Relaxed structures from a DFT study of Zn at the Σ7 (321)[-111] symmetric tilt grain boundary in fcc Rh

They can include metastable forms and reference structures, such as a clean host or a free molecule. Learned potentials proposed many of the starting structures, and made any amorphous part.

A periodic cell (Rh143Zn), relaxed in r2SCAN with the first 24 atoms held:
144
Lattice="8.7772 -4.1051 0 2.1943 8.2103 0 0 0 24.8754" pbc="T T T"
Rh 4.859 -0.434 0.525
Rh 2.664 3.671 0.525
Rh 9.247 3.671 0.525
Rh 2.851 1.184 0.847
Rh 9.433 1.184 0.847
Rh 7.239 5.289 0.847
Rh 9.316 -1.677 1.377
Rh 7.122 2.428 1.377
Rh 4.928 6.534 1.377
Rh 0.515 -0.152 1.903
Rh 7.097 -0.152 1.903
Rh 4.903 3.953 1.903
Rh 3.806 -0.152 22.973
Rh 1.611 3.953 22.973
Rh 8.194 3.953 22.973
Rh 6.025 -1.676 23.498
Rh 3.831 2.429 23.498
Rh 10.413 2.429 23.498
Rh 8.336 -2.921 24.029
Rh 6.142 1.184 24.029
Rh 3.947 5.289 24.029
Rh 1.568 -0.434 24.351
Rh 8.15 -0.434 24.351
Rh 5.956 3.671 24.351
Rh 7.135 -2.774 2.426
Rh 4.94 1.331 2.426
Rh 2.746 5.437 2.427
Rh 4.925 -1.332 2.947
Rh 2.732 2.774 2.946
Rh 9.316 2.774 2.948
Rh 2.729 0.139 3.412
Rh 9.312 0.139 3.41
Rh 7.118 4.246 3.411
Rh 0.546 1.612 3.937
Rh 7.129 1.614 3.937
Rh 4.936 5.719 3.941
Rh 7.131 -1.029 4.442
Rh 4.935 3.077 4.444
Rh 2.742 7.179 4.452
Rh 4.937 0.433 4.968
Rh 2.742 4.535 4.968
Rh 9.325 4.537 4.968
Rh 4.935 -2.212 5.472
Rh 2.742 1.893 5.467
Rh 9.323 1.889 5.469
Rh 2.736 -0.735 5.963
Rh 9.318 -0.743 5.958
Rh 7.12 3.361 5.953
Rh 0.548 0.739 6.487
Rh 7.132 0.738 6.487
Rh 4.936 4.844 6.492
Rh 7.123 -1.901 6.97
Rh 4.927 2.209 6.976
Rh 2.735 6.312 6.971
Rh 4.937 -0.436 7.48
Rh 2.732 3.665 7.483
Rh 9.315 3.66 7.476
Rh 2.735 1.022 8.001
Rh 9.316 1.016 8.011
Rh 7.121 5.124 7.999
Rh 9.32 -1.612 8.511
Rh 7.124 2.486 8.505
Rh 4.93 6.591 8.512
Rh 0.552 -0.151 9.024
Rh 7.127 -0.153 9.028
Rh 4.927 3.963 9.041
Rh 7.134 -2.785 9.491
Rh 4.933 1.336 9.503
Rh 2.735 5.436 9.498
Rh 4.929 -1.331 10.017
Rh 2.732 2.775 10.025
Rh 9.323 2.761 10.017
Rh 2.76 0.143 10.543
Rh 7.152 4.247 10.54
Rh 9.34 0.13 10.565
Rh 0.545 1.65 11.048
Rh 7.141 1.669 11.064
Rh 4.966 5.778 11.056
Rh 7.02 -1.184 11.594
Rh 4.842 2.932 11.599
Rh 2.634 7.056 11.576
Rh 5.007 0.433 11.915
Rh 9.383 4.537 11.912
Zn 2.887 4.567 11.927
Rh 1.737 0.443 12.963
Rh 8.299 0.443 12.973
Rh 6.131 4.549 12.966
Rh 1.538 2.955 13.224
Rh 3.731 -1.186 13.285
Rh 8.12 2.92 13.293
Rh 6.051 -2.421 13.82
Rh 3.851 1.67 13.823
Rh 1.664 5.782 13.8
Rh 6.066 0.159 14.337
Rh 3.883 4.254 14.335
Rh 10.461 4.261 14.322
Rh 3.831 6.88 14.849
Rh 8.235 -1.328 14.857
Rh 6.033 2.778 14.863
Rh 1.656 1.34 15.368
Rh 8.24 1.333 15.388
Rh 6.045 5.441 15.386
Rh 3.854 -0.135 15.846
Rh 1.669 3.968 15.822
Rh 8.243 3.968 15.844
Rh 6.043 -1.606 16.371
Rh 3.843 2.494 16.374
Rh 10.425 2.495 16.364
Rh 8.231 -3.075 16.871
Rh 6.036 1.03 16.88
Rh 3.84 5.135 16.875
Rh 1.645 -0.428 17.392
Rh 8.231 -0.431 17.399
Rh 6.032 3.674 17.403
Rh 1.643 2.215 17.898
Rh 8.227 2.213 17.903
Rh 6.034 6.321 17.902
Rh 3.847 0.745 18.385
Rh 1.654 4.846 18.38
Rh 8.237 4.849 18.385
Rh 6.031 -0.738 18.924
Rh 3.836 3.368 18.923
Rh 10.419 3.365 18.916
Rh 8.234 -2.21 19.405
Rh 6.04 1.896 19.409
Rh 3.844 6.003 19.403
Rh 1.649 0.436 19.904
Rh 8.234 0.435 19.907
Rh 6.039 4.543 19.909
Rh 3.844 -1.023 20.432
Rh 1.649 3.081 20.431
Rh 8.233 3.081 20.432
Rh 6.034 -2.491 20.939
Rh 3.839 1.614 20.937
Rh 1.646 5.72 20.936
Rh 6.024 0.142 21.466
Rh 3.829 4.248 21.465
Rh 10.412 4.245 21.463
Rh 8.22 -1.33 21.927
Rh 6.025 2.776 21.927
Rh 3.831 6.881 21.926
Rh 1.649 1.332 22.448
Rh 8.233 1.332 22.448
Rh 6.038 5.438 22.45

A periodic cell (Rh143Zn), relaxed in r2SCAN with the first 24 atoms held:
144
Lattice="8.7772 -4.1051 0 2.1943 8.2103 0 0 0 24.8754" pbc="T T T"
Rh 4.859 -0.434 0.525
Rh 2.664 3.671 0.525
Rh 9.247 3.671 0.525
Rh 2.851 1.184 0.847
Rh 9.433 1.184 0.847
Rh 7.239 5.289 0.847
Rh 9.316 -1.677 1.377
Rh 7.122 2.428 1.377
Rh 4.928 6.534 1.377
Rh 0.515 -0.152 1.903
Rh 7.097 -0.152 1.903
Rh 4.903 3.953 1.903
Rh 3.806 -0.152 22.973
Rh 1.611 3.953 22.973
Rh 8.194 3.953 22.973
Rh 6.025 -1.676 23.498
Rh 3.831 2.429 23.498
Rh 10.413 2.429 23.498
Rh 8.336 -2.921 24.029
Rh 6.142 1.184 24.029
Rh 3.947 5.289 24.029
Rh 1.568 -0.434 24.351
Rh 8.15 -0.434 24.351
Rh 5.956 3.671 24.351
Rh 7.137 -2.774 2.425
Rh 4.942 1.334 2.425
Rh 2.748 5.436 2.425
Rh 4.929 -1.33 2.947
Rh 2.736 2.774 2.949
Rh 9.317 2.773 2.947
Rh 2.732 0.141 3.409
Rh 9.316 0.138 3.411
Rh 7.12 4.245 3.408
Rh 0.55 1.612 3.934
Rh 7.131 1.613 3.935
Rh 4.938 5.719 3.936
Rh 7.132 -1.028 4.44
Rh 4.94 3.078 4.443
Rh 2.746 7.184 4.439
Rh 4.942 0.434 4.968
Rh 2.75 4.543 4.969
Rh 9.33 4.539 4.967
Rh 4.941 -2.212 5.465
Rh 2.747 1.893 5.47
Rh 9.329 1.891 5.465
Rh 9.323 -0.74 5.941
Rh 7.127 3.36 5.949
Rh 2.738 -0.741 5.952
Rh 0.554 0.737 6.489
Rh 7.14 0.735 6.491
Rh 4.95 4.844 6.49
Rh 7.132 -1.897 6.97
Rh 4.938 2.207 6.975
Rh 2.74 6.304 6.968
Rh 4.935 -0.44 7.476
Rh 2.745 3.666 7.475
Rh 9.327 3.666 7.466
Rh 2.738 1.027 8.005
Rh 9.328 1.017 8.003
Rh 7.121 5.121 7.996
Rh 9.32 -1.614 8.491
Rh 7.139 2.488 8.505
Rh 4.941 6.599 8.505
Rh 0.561 -0.149 9.019
Rh 7.152 -0.148 9.034
Rh 4.956 3.962 9.034
Rh 7.134 -2.786 9.476
Rh 4.947 1.324 9.497
Rh 2.753 5.426 9.493
Rh 4.942 -1.336 10.015
Rh 2.748 2.776 10.01
Rh 9.329 2.779 10.011
Rh 2.774 0.153 10.542
Rh 9.355 0.138 10.574
Rh 7.173 4.257 10.551
Zn 0.595 1.681 11.022
Rh 7.147 1.674 11.062
Rh 4.958 5.782 11.056
Rh 7.034 -1.18 11.58
Rh 4.828 2.912 11.604
Rh 2.648 7.036 11.581
Rh 5.03 0.432 11.921
Rh 9.449 4.541 11.903
Rh 2.841 4.555 11.908
Rh 8.297 0.446 12.971
Rh 1.705 0.456 12.95
Rh 6.109 4.54 12.963
Rh 3.727 -1.18 13.282
Rh 8.129 2.94 13.288
Rh 1.562 2.971 13.324
Rh 6.051 -2.429 13.796
Rh 3.841 1.671 13.812
Rh 1.654 5.784 13.812
Rh 6.06 0.151 14.343
Rh 3.87 4.258 14.336
Rh 10.447 4.261 14.351
Rh 8.22 -1.328 14.86
Rh 6.026 2.775 14.864
Rh 3.83 6.881 14.862
Rh 1.648 1.334 15.377
Rh 8.229 1.338 15.385
Rh 6.04 5.439 15.379
Rh 3.844 -0.14 15.847
Rh 8.233 3.967 15.85
Rh 1.652 3.967 15.857
Rh 6.032 -1.611 16.373
Rh 3.837 2.491 16.372
Rh 10.42 2.497 16.373
Rh 8.223 -3.075 16.879
Rh 6.028 1.027 16.878
Rh 3.836 5.136 16.874
Rh 1.639 -0.432 17.403
Rh 8.221 -0.432 17.403
Rh 6.027 3.673 17.403
Rh 1.64 2.212 17.909
Rh 8.222 2.213 17.905
Rh 6.028 6.318 17.903
Rh 3.842 0.742 18.389
Rh 1.649 4.847 18.384
Rh 8.231 4.847 18.389
Rh 6.026 -0.74 18.923
Rh 3.833 3.367 18.922
Rh 10.415 3.366 18.924
Rh 8.229 -2.21 19.41
Rh 6.035 1.896 19.408
Rh 3.841 6 19.408
Rh 1.646 0.435 19.91
Rh 8.231 0.436 19.908
Rh 6.035 4.541 19.91
Rh 3.84 -1.025 20.434
Rh 1.646 3.08 20.434
Rh 8.229 3.08 20.435
Rh 6.031 -2.491 20.94
Rh 3.837 1.614 20.939
Rh 1.642 5.719 20.94
Rh 6.021 0.141 21.465
Rh 3.827 4.247 21.465
Rh 10.409 4.246 21.467
Rh 8.218 -1.33 21.93
Rh 6.023 2.775 21.929
Rh 3.829 6.88 21.929
Rh 1.649 1.332 22.45
Rh 8.231 1.332 22.45
Rh 6.037 5.437 22.451

A periodic cell (Rh143Zn), relaxed in r2SCAN with the first 24 atoms held:
144
Lattice="8.7772 -4.1051 0 2.1943 8.2103 0 0 0 24.8754" pbc="T T T"
Rh 4.859 -0.434 0.525
Rh 2.664 3.671 0.525
Rh 9.247 3.671 0.525
Rh 2.851 1.184 0.847
Rh 9.433 1.184 0.847
Rh 7.239 5.289 0.847
Rh 9.316 -1.677 1.377
Rh 7.122 2.428 1.377
Rh 4.928 6.534 1.377
Rh 0.515 -0.152 1.903
Rh 7.097 -0.152 1.903
Rh 4.903 3.953 1.903
Rh 3.806 -0.152 22.973
Rh 1.611 3.953 22.973
Rh 8.194 3.953 22.973
Rh 6.025 -1.676 23.498
Rh 3.831 2.429 23.498
Rh 10.413 2.429 23.498
Rh 8.336 -2.921 24.029
Rh 6.142 1.184 24.029
Rh 3.947 5.289 24.029
Rh 1.568 -0.434 24.351
Rh 8.15 -0.434 24.351
Rh 5.956 3.671 24.351
Rh 7.135 -2.771 2.42
Rh 4.939 1.331 2.425
Rh 2.747 5.437 2.424
Rh 4.929 -1.33 2.949
Rh 2.734 2.773 2.947
Rh 9.319 2.78 2.95
Rh 2.73 0.14 3.407
Rh 9.313 0.141 3.41
Rh 7.118 4.247 3.405
Rh 0.546 1.615 3.938
Rh 7.134 1.616 3.926
Rh 4.938 5.715 3.934
Rh 7.131 -1.027 4.442
Rh 4.939 3.075 4.445
Rh 2.75 7.181 4.443
Rh 4.939 0.431 4.968
Rh 2.745 4.537 4.969
Rh 9.327 4.532 4.961
Rh 4.94 -2.21 5.466
Rh 2.746 1.89 5.471
Rh 9.326 1.889 5.469
Rh 2.728 -0.748 5.952
Rh 9.313 -0.741 5.958
Rh 7.127 3.362 5.952
Rh 0.55 0.742 6.488
Rh 7.13 0.735 6.489
Rh 4.946 4.843 6.491
Rh 7.126 -1.897 6.964
Rh 4.939 2.203 6.976
Rh 2.738 6.316 6.973
Rh 4.93 -0.441 7.481
Rh 2.737 3.667 7.477
Rh 9.318 3.669 7.472
Rh 2.743 1.023 7.999
Rh 9.317 1.025 7.994
Rh 7.132 5.142 8
Rh 9.322 -1.616 8.502
Rh 7.126 2.498 8.503
Rh 4.935 6.596 8.508
Rh 0.558 -0.143 9.026
Zn 7.135 -0.143 9.044
Rh 4.944 3.963 9.036
Rh 7.138 -2.781 9.491
Rh 4.947 1.333 9.498
Rh 2.745 5.432 9.49
Rh 4.929 -1.338 10.028
Rh 2.73 2.777 10.016
Rh 9.314 2.761 10.014
Rh 2.776 0.153 10.534
Rh 9.358 0.155 10.547
Rh 7.163 4.253 10.539
Rh 0.55 1.674 11.052
Rh 7.147 1.666 11.066
Rh 4.941 5.778 11.062
Rh 7.031 -1.176 11.591
Rh 4.822 2.918 11.601
Rh 2.629 7.029 11.588
Rh 5.017 0.433 11.913
Rh 2.822 4.544 11.915
Rh 9.397 4.538 11.91
Rh 1.727 0.433 12.957
Rh 8.315 0.432 12.965
Rh 6.119 4.536 12.959
Rh 3.73 -1.188 13.28
Rh 1.537 2.916 13.277
Rh 8.116 2.92 13.282
Rh 6.048 -2.424 13.813
Rh 3.851 1.675 13.814
Rh 1.658 5.784 13.817
Rh 6.07 0.155 14.338
Rh 3.874 4.26 14.331
Rh 10.457 4.259 14.333
Rh 8.227 -1.331 14.865
Rh 6.031 2.775 14.863
Rh 3.838 6.881 14.862
Rh 1.656 1.329 15.382
Rh 8.24 1.332 15.384
Rh 6.045 5.437 15.381
Rh 3.852 -0.141 15.845
Rh 1.659 3.964 15.843
Rh 8.242 3.967 15.841
Rh 6.036 -1.612 16.373
Rh 3.841 2.493 16.37
Rh 10.426 2.494 16.372
Rh 8.227 -3.079 16.877
Rh 6.033 1.027 16.877
Rh 3.84 5.131 16.875
Rh 1.644 -0.434 17.402
Rh 8.226 -0.434 17.402
Rh 6.032 3.672 17.401
Rh 1.643 2.211 17.903
Rh 8.226 2.212 17.903
Rh 6.031 6.316 17.904
Rh 3.846 0.741 18.387
Rh 1.652 4.846 18.386
Rh 8.235 4.846 18.386
Rh 6.03 -0.74 18.925
Rh 3.835 3.365 18.923
Rh 10.418 3.365 18.924
Rh 8.232 -2.211 19.407
Rh 6.038 1.896 19.408
Rh 3.844 6 19.408
Rh 1.649 0.435 19.909
Rh 8.232 0.435 19.909
Rh 6.038 4.54 19.909
Rh 3.842 -1.025 20.434
Rh 1.648 3.08 20.433
Rh 8.231 3.08 20.434
Rh 6.034 -2.492 20.94
Rh 3.839 1.614 20.939
Rh 1.644 5.718 20.939
Rh 6.022 0.142 21.466
Rh 3.828 4.246 21.466
Rh 10.411 4.246 21.466
Rh 8.22 -1.33 21.928
Rh 6.025 2.775 21.929
Rh 3.83 6.88 21.929
Rh 1.649 1.332 22.45
Rh 8.232 1.332 22.449
Rh 6.038 5.437 22.45

A periodic cell (Rh143Zn), relaxed in r2SCAN with the first 24 atoms held:
144
Lattice="8.7772 -4.1051 0 2.1943 8.2103 0 0 0 24.8754" pbc="T T T"
Rh 4.859 -0.434 0.525
Rh 2.664 3.671 0.525
Rh 9.247 3.671 0.525
Rh 2.851 1.184 0.847
Rh 9.433 1.184 0.847
Rh 7.239 5.289 0.847
Rh 9.316 -1.677 1.377
Rh 7.122 2.428 1.377
Rh 4.928 6.534 1.377
Rh 0.515 -0.152 1.903
Rh 7.097 -0.152 1.903
Rh 4.903 3.953 1.903
Rh 3.806 -0.152 22.973
Rh 1.611 3.953 22.973
Rh 8.194 3.953 22.973
Rh 6.025 -1.676 23.498
Rh 3.831 2.429 23.498
Rh 10.413 2.429 23.498
Rh 8.336 -2.921 24.029
Rh 6.142 1.184 24.029
Rh 3.947 5.289 24.029
Rh 1.568 -0.434 24.351
Rh 8.15 -0.434 24.351
Rh 5.956 3.671 24.351
Rh 7.136 -2.77 2.422
Rh 4.941 1.336 2.422
Rh 2.747 5.44 2.424
Rh 4.927 -1.327 2.946
Rh 2.733 2.777 2.946
Rh 9.315 2.777 2.946
Rh 2.731 0.146 3.41
Rh 9.313 0.145 3.407
Rh 7.119 4.251 3.407
Rh 0.545 1.616 3.938
Rh 7.129 1.619 3.935
Rh 4.935 5.726 3.938
Rh 7.13 -1.02 4.441
Rh 4.936 3.086 4.442
Rh 2.743 7.19 4.441
Rh 4.936 0.443 4.965
Rh 2.744 4.548 4.964
Rh 9.325 4.546 4.963
Rh 4.937 -2.203 5.466
Rh 2.745 1.908 5.472
Rh 9.327 1.901 5.469
Rh 9.317 -0.733 5.949
Rh 7.123 3.373 5.947
Rh 2.734 -0.732 5.955
Rh 7.133 0.746 6.483
Rh 0.55 0.752 6.481
Rh 4.937 4.855 6.492
Rh 7.123 -1.886 6.969
Rh 4.936 2.222 6.973
Rh 2.735 6.327 6.973
Rh 4.929 -0.428 7.473
Rh 2.733 3.675 7.47
Rh 9.319 3.68 7.47
Rh 2.737 1.034 7.997
Rh 9.321 1.041 8
Rh 7.125 5.137 7.998
Rh 9.321 -1.599 8.505
Rh 7.114 2.5 8.495
Rh 4.925 6.603 8.512
Rh 0.557 -0.127 9.029
Rh 7.14 -0.13 9.028
Rh 4.94 3.979 9.04
Rh 7.138 -2.768 9.492
Rh 4.944 1.345 9.492
Rh 2.734 5.443 9.501
Rh 4.929 -1.319 10.007
Rh 2.733 2.791 10.016
Rh 9.292 2.792 9.989
Rh 2.769 0.16 10.526
Rh 9.361 0.175 10.548
Rh 7.161 4.272 10.546
Rh 0.56 1.698 11.059
Rh 7.134 1.682 11.064
Rh 4.94 5.8 11.074
Rh 7.012 -1.179 11.59
Rh 4.823 2.924 11.597
Zn 2.588 7.04 11.572
Rh 5.011 0.434 11.91
Rh 2.823 4.547 11.923
Rh 9.42 4.543 11.905
Rh 1.746 0.406 12.931
Rh 8.306 0.426 12.962
Rh 6.122 4.534 12.962
Rh 3.756 -1.191 13.303
Rh 1.534 2.899 13.283
Rh 8.135 2.914 13.286
Rh 6.057 -2.453 13.823
Rh 3.857 1.666 13.823
Rh 1.652 5.72 13.859
Rh 6.066 0.137 14.33
Rh 3.876 4.246 14.332
Rh 10.463 4.223 14.327
Rh 3.839 6.867 14.85
Rh 8.231 -1.348 14.856
Rh 6.033 2.759 14.854
Rh 1.657 1.311 15.377
Rh 8.236 1.313 15.388
Rh 6.046 5.421 15.387
Rh 8.242 3.947 15.847
Rh 3.854 -0.151 15.852
Rh 1.658 3.943 15.862
Rh 6.04 -1.626 16.369
Rh 3.843 2.482 16.372
Rh 10.429 2.479 16.376
Rh 8.231 -3.094 16.873
Rh 6.034 1.014 16.877
Rh 3.842 5.122 16.88
Rh 1.644 -0.445 17.402
Rh 8.227 -0.446 17.404
Rh 6.033 3.659 17.401
Rh 1.645 2.202 17.901
Rh 8.227 2.2 17.906
Rh 6.033 6.306 17.905
Rh 3.847 0.732 18.388
Rh 1.653 4.838 18.394
Rh 8.237 4.836 18.386
Rh 6.031 -0.75 18.922
Rh 3.838 3.357 18.925
Rh 10.42 3.358 18.926
Rh 8.234 -2.219 19.407
Rh 6.039 1.886 19.408
Rh 3.846 5.993 19.41
Rh 1.651 0.427 19.911
Rh 8.232 0.427 19.911
Rh 6.039 4.533 19.909
Rh 3.843 -1.03 20.434
Rh 1.648 3.072 20.432
Rh 8.231 3.074 20.434
Rh 6.034 -2.497 20.938
Rh 3.84 1.609 20.94
Rh 1.645 5.713 20.94
Rh 6.023 0.137 21.467
Rh 3.829 4.242 21.467
Rh 10.411 4.243 21.468
Rh 8.219 -1.334 21.929
Rh 6.025 2.771 21.929
Rh 3.83 6.875 21.931
Rh 1.65 1.33 22.45
Rh 8.232 1.33 22.449
Rh 6.038 5.435 22.449

A periodic cell (Rh143Zn), relaxed in r2SCAN with the first 24 atoms held:
144
Lattice="8.7772 -4.1051 0 2.1943 8.2103 0 0 0 24.8754" pbc="T T T"
Rh 4.859 -0.434 0.525
Rh 2.664 3.671 0.525
Rh 9.247 3.671 0.525
Rh 2.851 1.184 0.847
Rh 9.433 1.184 0.847
Rh 7.239 5.289 0.847
Rh 9.316 -1.677 1.377
Rh 7.122 2.428 1.377
Rh 4.928 6.534 1.377
Rh 0.515 -0.152 1.903
Rh 7.097 -0.152 1.903
Rh 4.903 3.953 1.903
Rh 3.806 -0.152 22.973
Rh 1.611 3.953 22.973
Rh 8.194 3.953 22.973
Rh 6.025 -1.676 23.498
Rh 3.831 2.429 23.498
Rh 10.413 2.429 23.498
Rh 8.336 -2.921 24.029
Rh 6.142 1.184 24.029
Rh 3.947 5.289 24.029
Rh 1.568 -0.434 24.351
Rh 8.15 -0.434 24.351
Rh 5.956 3.671 24.351
Rh 7.136 -2.772 2.423
Rh 4.941 1.334 2.425
Rh 2.747 5.437 2.429
Rh 4.929 -1.33 2.946
Rh 2.733 2.773 2.944
Rh 9.314 2.775 2.946
Rh 2.731 0.142 3.407
Rh 9.311 0.141 3.405
Rh 7.119 4.247 3.41
Rh 0.549 1.616 3.938
Rh 7.13 1.615 3.937
Rh 4.941 5.727 3.941
Rh 7.132 -1.025 4.441
Rh 4.938 3.082 4.443
Rh 2.744 7.188 4.439
Rh 2.747 4.547 4.947
Rh 4.938 0.438 4.968
Rh 9.328 4.538 4.964
Rh 4.946 -2.208 5.471
Rh 2.744 1.898 5.468
Rh 9.328 1.891 5.469
Rh 2.735 -0.743 5.953
Rh 9.32 -0.741 5.95
Rh 7.124 3.363 5.954
Rh 0.553 0.743 6.485
Rh 7.136 0.738 6.493
Rh 4.942 4.847 6.492
Rh 7.12 -1.9 6.973
Rh 4.927 2.213 6.976
Rh 2.739 6.314 6.971
Rh 4.931 -0.435 7.475
Rh 2.735 3.676 7.464
Rh 9.324 3.668 7.475
Rh 2.741 1.031 7.993
Rh 9.326 1.02 8.002
Rh 7.131 5.134 7.998
Rh 9.318 -1.61 8.502
Rh 7.129 2.489 8.506
Rh 4.933 6.598 8.505
Rh 0.563 -0.131 9.032
Rh 7.144 -0.143 9.038
Rh 4.945 3.961 9.019
Rh 7.143 -2.772 9.498
Rh 4.948 1.328 9.501
Rh 2.748 5.426 9.492
Rh 4.928 -1.328 10.013
Zn 2.728 2.75 10.005
Rh 9.319 2.772 10.01
Rh 2.764 0.142 10.546
Rh 9.359 0.149 10.549
Rh 7.163 4.252 10.54
Rh 0.558 1.662 11.059
Rh 7.138 1.68 11.061
Rh 4.947 5.771 11.055
Rh 7.011 -1.192 11.596
Rh 4.803 2.938 11.586
Rh 2.625 7.016 11.593
Rh 5.017 0.443 11.916
Rh 2.822 4.531 11.91
Rh 9.411 4.532 11.916
Rh 1.725 0.424 12.963
Rh 8.305 0.428 12.96
Rh 6.118 4.53 12.959
Rh 3.732 -1.196 13.275
Rh 1.531 2.914 13.275
Rh 8.122 2.92 13.282
Rh 6.047 -2.434 13.82
Rh 3.845 1.671 13.817
Rh 1.654 5.768 13.816
Rh 6.065 0.147 14.334
Rh 10.455 4.249 14.338
Rh 3.877 4.25 14.337
Rh 8.224 -1.335 14.864
Rh 6.029 2.768 14.862
Rh 3.835 6.871 14.859
Rh 1.653 1.328 15.381
Rh 8.238 1.328 15.381
Rh 6.043 5.431 15.381
Rh 3.85 -0.146 15.844
Rh 1.658 3.959 15.846
Rh 8.24 3.96 15.847
Rh 6.035 -1.616 16.373
Rh 3.841 2.486 16.372
Rh 10.424 2.488 16.373
Rh 8.227 -3.083 16.878
Rh 6.033 1.022 16.876
Rh 3.838 5.128 16.879
Rh 1.642 -0.437 17.401
Rh 8.225 -0.438 17.402
Rh 6.03 3.667 17.403
Rh 1.642 2.207 17.904
Rh 8.225 2.207 17.903
Rh 6.03 6.312 17.903
Rh 3.845 0.737 18.387
Rh 1.651 4.842 18.387
Rh 8.233 4.843 18.388
Rh 6.029 -0.743 18.925
Rh 3.834 3.362 18.925
Rh 10.417 3.362 18.924
Rh 8.231 -2.213 19.407
Rh 6.037 1.892 19.407
Rh 3.843 5.997 19.408
Rh 1.648 0.432 19.909
Rh 8.232 0.432 19.91
Rh 6.037 4.537 19.909
Rh 3.842 -1.028 20.434
Rh 1.647 3.077 20.434
Rh 8.23 3.078 20.433
Rh 6.033 -2.494 20.939
Rh 3.839 1.611 20.939
Rh 1.644 5.717 20.939
Rh 6.022 0.14 21.466
Rh 3.828 4.245 21.467
Rh 10.411 4.245 21.466
Rh 8.219 -1.331 21.929
Rh 6.024 2.774 21.929
Rh 3.83 6.879 21.928
Rh 1.649 1.331 22.45
Rh 8.232 1.332 22.45
Rh 6.037 5.436 22.45

A periodic cell (Rh143Zn), relaxed in r2SCAN with the first 24 atoms held:
144
Lattice="8.7772 -4.1051 0 2.1943 8.2103 0 0 0 24.8754" pbc="T T T"
Rh 4.859 -0.434 0.525
Rh 2.664 3.671 0.525
Rh 9.247 3.671 0.525
Rh 2.851 1.184 0.847
Rh 9.433 1.184 0.847
Rh 7.239 5.289 0.847
Rh 9.316 -1.677 1.377
Rh 7.122 2.428 1.377
Rh 4.928 6.534 1.377
Rh 0.515 -0.152 1.903
Rh 7.097 -0.152 1.903
Rh 4.903 3.953 1.903
Rh 3.806 -0.152 22.973
Rh 1.611 3.953 22.973
Rh 8.194 3.953 22.973
Rh 6.025 -1.676 23.498
Rh 3.831 2.429 23.498
Rh 10.413 2.429 23.498
Rh 8.336 -2.921 24.029
Rh 6.142 1.184 24.029
Rh 3.947 5.289 24.029
Rh 1.568 -0.434 24.351
Rh 8.15 -0.434 24.351
Rh 5.956 3.671 24.351
Rh 7.137 -2.772 2.422
Rh 4.943 1.333 2.424
Rh 2.75 5.439 2.424
Rh 4.931 -1.331 2.946
Rh 2.735 2.777 2.947
Rh 9.319 2.773 2.949
Rh 2.735 0.142 3.406
Rh 9.316 0.14 3.405
Rh 7.121 4.244 3.407
Rh 0.552 1.614 3.933
Rh 7.133 1.612 3.934
Rh 4.94 5.719 3.936
Rh 7.139 -1.026 4.444
Rh 4.941 3.077 4.443
Rh 2.75 7.188 4.444
Rh 4.944 0.434 4.964
Rh 2.75 4.54 4.967
Rh 9.333 4.541 4.962
Rh 4.946 -2.215 5.463
Rh 2.748 1.894 5.467
Rh 9.333 1.896 5.458
Rh 2.75 -0.742 5.95
Rh 9.325 -0.741 5.95
Rh 7.13 3.36 5.951
Rh 0.558 0.731 6.479
Rh 7.143 0.738 6.489
Rh 4.947 4.844 6.49
Rh 7.135 -1.893 6.97
Rh 4.94 2.208 6.973
Rh 2.744 6.312 6.97
Rh 4.931 -0.443 7.472
Rh 2.74 3.669 7.478
Rh 9.332 3.667 7.471
Rh 2.746 1.028 7.999
Rh 9.336 1.019 7.991
Rh 7.14 5.13 7.996
Rh 9.337 -1.611 8.498
Rh 7.145 2.483 8.504
Rh 4.945 6.601 8.502
Rh 0.566 -0.142 9.026
Rh 7.143 -0.148 9.03
Rh 4.957 3.962 9.033
Rh 7.154 -2.767 9.492
Rh 4.962 1.324 9.492
Rh 2.763 5.435 9.492
Rh 4.937 -1.334 10.017
Rh 2.75 2.778 10.002
Rh 9.321 2.785 9.996
Rh 2.779 0.158 10.536
Rh 7.169 4.257 10.541
Zn 9.329 0.154 10.574
Rh 0.551 1.666 11.04
Rh 7.154 1.682 11.062
Rh 4.952 5.783 11.056
Rh 7.015 -1.195 11.604
Rh 4.83 2.919 11.589
Rh 2.627 7.011 11.589
Rh 5.019 0.43 11.914
Rh 2.83 4.529 11.919
Rh 9.406 4.536 11.921
Rh 1.714 0.435 12.955
Rh 8.279 0.434 12.976
Rh 6.103 4.538 12.962
Rh 3.72 -1.183 13.279
Rh 1.514 2.92 13.27
Rh 8.108 2.919 13.285
Rh 6.034 -2.431 13.819
Rh 3.839 1.68 13.81
Rh 1.647 5.78 13.816
Rh 3.866 4.255 14.347
Rh 10.447 4.255 14.339
Rh 6.044 0.146 14.351
Rh 8.215 -1.335 14.865
Rh 6.021 2.771 14.863
Rh 3.826 6.878 14.861
Rh 1.645 1.331 15.378
Rh 8.229 1.331 15.388
Rh 6.035 5.438 15.382
Rh 3.841 -0.14 15.845
Rh 1.648 3.965 15.844
Rh 8.231 3.964 15.847
Rh 6.026 -1.615 16.379
Rh 3.832 2.493 16.372
Rh 10.416 2.492 16.374
Rh 8.219 -3.082 16.881
Rh 6.023 1.026 16.882
Rh 3.831 5.132 16.879
Rh 1.636 -0.434 17.401
Rh 8.218 -0.436 17.403
Rh 6.024 3.671 17.402
Rh 1.635 2.211 17.903
Rh 8.218 2.21 17.905
Rh 6.023 6.316 17.905
Rh 3.838 0.741 18.389
Rh 1.645 4.845 18.388
Rh 8.227 4.844 18.39
Rh 6.023 -0.741 18.926
Rh 3.829 3.364 18.924
Rh 10.411 3.363 18.926
Rh 8.227 -2.211 19.409
Rh 6.033 1.895 19.41
Rh 3.838 6 19.407
Rh 1.644 0.434 19.909
Rh 8.227 0.434 19.911
Rh 6.033 4.54 19.91
Rh 3.838 -1.026 20.435
Rh 1.644 3.079 20.434
Rh 8.226 3.079 20.436
Rh 6.029 -2.492 20.941
Rh 3.835 1.613 20.939
Rh 1.641 5.718 20.939
Rh 6.02 0.141 21.466
Rh 3.825 4.246 21.466
Rh 10.408 4.246 21.467
Rh 8.217 -1.331 21.93
Rh 6.022 2.774 21.93
Rh 3.828 6.88 21.929
Rh 1.648 1.331 22.45
Rh 8.231 1.331 22.451
Rh 6.036 5.437 22.451
